Simulation summary

crystal  space group  system  theory  computed direct band gap [eV]
ZrSnS4  P2/m, monoclinic  nanosheet, 5 monolayers  r2SCAN+rVV10  1.131